First-principles data

Hf2N2Se (P63/mmc), (11-20) surface, 3.6 Å film; DFT-r2SCAN; computed band gap: 1.51 eV
RbNa4I5 (C2/m), (010)-oriented surface, 4.6 Å film; DFT-HSE06; computed band gap: 4.50 eV
LaScIn (P4/nmm), (100)-oriented surface, 9.4 Å film; DFT (LDA); work function: 3.13 eV
NbRhAl2 (P4/mmm), (110) surface, 6.2 Å film; DFT (LDA) (remark: doubtful: it includes the strain energy of another functional's geometry); surface energy: 2.23 J/m²
LiPd2 (Fd-3m), Va_Li^×, 24-atom cell; PBEsol+DMFT; largest lasting moment of a d shell in the paramagnet: 0.051 μB; largest instantaneous moment of a d shell: 0.677 μB
Fe4IrAl5 (P4/mmm), (110)-oriented surface, 4.1 Å film; DFT-PBEsol; surface energy: 2.10 J/m²
La2Ag3InAl4 (P-4m2); DFT-HSE06; density of states within about 0.4 eV of the Fermi level: 0.378 states/eV per atom
MgMo3S4 (P-1), Sb_S (site 3 of 4), 1 in 16; r²SCAN+SOC (remark: doubtful: it includes the strain energy of another functional's geometry); substitution energy: 2.75 eV
Rb2Se5 (C2/m), (010) surface, 21.2 Å film; DFT-r2SCAN; surface energy: 0.27 J/m²
Nb5CrMn4 (P4/mmm), (110) surface, 8.6 Å film; HSEsol (remark: doubtful: it includes the strain energy of another functional's geometry); surface energy: 1.73 J/m²
Sc2Ti2Ge2N (I4/mmm), (100)-oriented surface, 10.0 Å film; DFT-r2SCAN; work function: 3.68 eV
CdZnS2 (Pmm2), P substituting for S (next to 4 Cd), 1 in 12; DFT-HSE06 (remark: doubtful); net spin moment of the cell: 0.500 μB; largest spin moment on one atom: 0.122 μB